Computed values

According to r²SCAN, CsMgPuF6 (space group Imma) has an energy separation to the next valence band of the same spin of 0.00 eV.
According to r²SCAN, BaAgIn (space group C2/m) has a stiffness coefficient c46 of 4.3 GPa.